DFT results

A15 V₃Sb
functional: MS1
formation energy from the elements: -0.3 eV atom⁻¹

BaMgAuGa2 in Imm2
functional: r2SCAN+SOC
formation energy from the elements: -0.6 eV atom⁻¹

ruthenium selenide RuSe₂ in P4₂/mnm, tetragonal
functional: hybrid DFT (HSE06)
formation energy from the elements: -0.2 eV atom⁻¹
measured: RuSe2 (pyrite type, Pa-3): formation enthalpy -161.5 kJ/mol (298 K)

NaH₂N in P4̄2₁m, tetragonal
functional: HSE06+D3(BJ)
formation energy from the elements: -0.4 eV atom⁻¹
measured: NaH2N (Fddd): formation enthalpy -123.8 kJ/mol (298.15 K)

NaGaSe₂O₈ in C2/m, monoclinic
functional: MACE-MPA-0 (machine-learned potential)
formation energy from the elements: -1.2 eV atom⁻¹

barium strontium sulfide Ba₂SrS₃ in P3̄m1, trigonal
functional: SCAN
remark: doubtful: it includes the strain energy of another functional's geometry
formation energy from the elements: -2.4 eV atom⁻¹

manganese nitride MnN in P6̄2m, hexagonal
functional: DFT (LDA)
remark: doubtful
formation energy from the elements: -0.4 eV atom⁻¹

calcium zinc phosphide CaZn₂P in Cm, monoclinic
functional: DFT-PBEsol
formation energy from the elements: -0.4 eV atom⁻¹